formula; space group; theory; lowest zone-center optical phonon frequency (negative if imaginary) [1/cm]
Sr2Cu2TiSe5; C2/m; GGA-PBEsol; -71.82